compound, symmetry, case, method, total magnetic moment per atom [μB per atom]
URuGa, P-62m, "+2.25% uniaxial strain along [0001], other dimensions held", PBEsol, 0.5